DFT results

Task: estimate the r2SCAN+rVV10 on rescaled r2SCAN geometries result for H trapped at a vacancy of Mo in MoSi2 (space group I4/mmm, No. 139) (H adjacent to 1 Si) (remark: not checked against measurements).
Answer: binding energy of interstitial hydrogen to the vacancy excluding ZPE (positive for attraction) 0.66 eV and zero-point-corrected vacancy binding energy E_bind of interstitial H (ZPE from r2SCAN, positive when binding is favorable) 0.70 eV